First-principles data

Q: What does r2SCAN+rVV10 give for Se-substitutional Ga in freestanding ML 2H-MoSe<sub>2</sub>?
A: The charge state with the lowest formation energy at midgap E<sub>F</sub> is 0.00 e.

Task: estimate the HSE06 result for Bi-for-P substitution in suspended monolayer black phosphorus.
Answer: charge state with the lowest formation energy at midgap E<sub>F</sub> 0.00 e and sole thermodynamically stable charge 0.00 e